## Sr2RhO4 [I4/mmm, #139], isolated In impurity
r²SCAN results
remark: it replaces Rh
dissolution energy at saturation: 0.73 eV
change in volume on solute incorporation: 10.8 Å³ per solute atom